DFT results

hydroxylated (101) face of α-cristobalite SiO2 with 4.9 OH nm⁻² present as single silanols, band of the Si-O stretch of O bonded to Hf and Si (mixed with the Hf-O stretch of O bonded to Hf and Si; one mode per cell) at the reacting site before the step O-HfCl3* + glycol → O-HfCl2(OCH2CH2OH)* + HCl (earlier: HfCl4 binds at O-H and loses Cl as HCl), computational cell 1.6 nm² in area; PBEsol (remark: such values missed their lab check in r2SCAN+rVV10); ν̃_harm: 1010 cm-1
Au substituting for Mo in amorphous Mo2C, site-averaged; r2SCAN (remark: not checked against measurements; a learned potential made the glass; some hops differ from the host atom's; sites were chosen for an easy hop of the host's atom); E_bind to an adjacent Mo vacancy (> 0 for attraction): 0.38 eV
α-Al2O3 [R-3c], complex of a calcium-for-aluminum substitution and a carbon-for-aluminum substitution, ground-state structure at each charge state q; HSE06 (remark: not checked against measurements); defect relaxation volume in charge state -1 at EF = E_VBM: 14.7 Å3; ΔV_rel (q = -1, EF = EC): 6.5 Å3
clean rutile TiO2(110), reaction InMe3 → InMe2* + Me* (dissociative adsorption), slab model with a 1.15 nm² lateral cell; HSE06-D3(BJ)//r2SCAN+rVV10 (remark: r2SCAN+rVV10 missed its lab check on barriers; sensitive to the slab's thickness); Ea from the adsorbed state: 0.13 eV; TS energy vs. separated reactants: -1.03 eV; Ea,rev: 0.43 eV; overall reaction barrier, maximum energy rise from any state to a subsequent state: 0.13 eV
Si dangling bond back-bonded to three O atoms near the Si(001)/SiO2 interface, model 2, 2.6 Å into the amorphous SiO2 from interface 1, total charge 0, reaction: Si• + H2S → Si-SH + H; RPBE (remark: one path at one site in one model; the bonds that change differ from those named; the released atom ends up bonded, not free; not checked against measurements); Ea,rev: 1.19 eV
a Se vacancy with added F near the interface of amorphous HfO2 on monolayer WSe2, 1.6 Å into the monolayer WSe2 from interface 1; r2SCAN+rVV10 (remark: one site in one model; one charge is only metastable; includes a wider rearrangement of the stack; its depth differs with its charge; the same calculation in HSE06 missed its lab check); (-2/-3) charge transition level above the VBM of monolayer WSe2: 1.54 eV
adsorbate-free hexagonal La2O3(0001), surface O atom (bonded to 2 La, and to C of the adsorbate; 1.2 Å above the adsorbate-free surface's top heavy atom) beside reacted hexafluorobutadiene (split into 3 × F (on La) and C4F3 (on La and O)), θ = 0.83 nm⁻²; r2SCAN ΔSCF on r2SCAN+rVV10 geometries (remark: its lab check passed, but had no case like this; other products may be lower; a little less sure, as it converged slowly); O 1s binding energy (referenced to the vacuum level of the adsorbate-free surface, calibrated to one measured line): 536.73 eV
amorphous Ga-Zn-O with Ga:Zn = 1:2, O atom (bonded to 2 Ga and 1 Zn; 3.76 Å from the defect) at interstitial H (charge -1; as a hydroxyl; nearest metals Ga at 2.3 Å, Ga at 2.5 Å, Ga at 2.5 Å, Zn at 3.0 Å and Zn at 3.5 Å); r2SCAN (remark: such values missed their lab check; a learned potential made the glass; metals trap two of the electrons, and in HSE06 such forms are almost never as stable as charge +1); C_Q(¹⁷O): 5.03 MHz; asymmetry ηQ of the quadrupole coupling tensor: 0.20
reaction of adsorbed CH3OH with adsorbed O to give adsorbed CH3O and adsorbed OH on Mo(110) pre-covered with 10.7 O atoms per nm², slab area 1.12 × 10⁻¹⁴ cm² per cell; rev-vdW-DF2 (remark: this method missed its lab check on clean surfaces' barriers; the layer rearranges into a lower form than its reference; the layer has a lower arrangement that the search missed; the layer rearranges into a higher form than its reference, and a lower one may exist); Ea,rev (from separately adsorbed products): 1.39 eV
Al2Cu [I4/mcm], randomly distributed substitutional Pt on Cu sites, Cu-site fraction 9%, overall site fraction 2.9/100; r2SCAN on PBEsol geometries; DOS at EF: 0.32 states/(eV atom)
CH3CH2I(a) → C2H5(a) + I(a) on the Ru(0001) surface with a preadsorbed iodine density of 4.9 atoms/nm², slab area 1.02 × 10⁻¹⁴ cm² per cell; optB88-vdW//rev-vdW-DF2 (remark: the same calculation in rev-vdW-DF2 missed its lab check on clean surfaces' barriers; further bonds break past the saddle); activation energy from the adsorbed reactant: 0.25 eV; Ea,rev (from separately adsorbed products): 0.85 eV; transition-state energy relative to that on the clean surface, both referenced to the gas phase: 0.78 eV
Cl/Si(111), coverage 5.2 Cl nm⁻², adsorbed on the clean 2×2 adatom/rest-atom reconstruction, periodic surface cell, 1.53 nm² in area; rev-vdW-DF2//r2SCAN+rVV10 (remark: a rebuilt layer, which a real surface needn't reach; r2SCAN+rVV10 missed its lab check on level shifts); E_vac(modified) − E_vac(unmodified), each relative to the potential deep in the slab: 0.66 eV